Calculated properties

atomic Si adsorbed on Cu(111); rev-vdW-DF2; net Bader charge on the adsorbate 0.30 e; work function change on adsorption (one adsorbate per 0.9 nm²) -0.01 eV; highest harmonic wavenumber of the adsorbate 292 cm-1